First-principles data

We ran r²SCAN on a (012)-oriented surface of Cu2NiS4Si (Fmm2) and found that its surface energy is 0.7 J/m².